Within r²SCAN, Nb₄N₅ [P6̄m2] is found to have a net magnetic moment μ of 0.00 μ_B/atom.